| formula | space group | case | functional | electron affinity (EA) [eV] |
|---|---|---|---|---|
| MgZn2O3(0 1 0) slab | Cc | 14.5-Å-thick slab | GGA-PBEsol | 4.01 |